First-principles data

We ran PBE0 on Pb4S3Se (R-3m) (-1.6% uniaxial strain along [0001]) and found that its calculated smallest direct gap is 1.434 eV.